Computed values

## TiMgF6 (space group R-3)
DFT (PBEsol) results
lattice constant a: 5.442 Å
lattice constant c: 13.35 Å
density: 2.709 g/cm³
mean distance to the nearest neighbour: 1.881 Å

## PdNi4 (space group I4/m)
r2SCAN meta-GGA results
lattice constant a: 5.673 Å
lattice constant c: 3.573 Å
density: 9.854 g/cm³
mean distance to the nearest neighbour: 2.464 Å
mean distance from Pd to its 12 nearest neighbours: 2.550 Å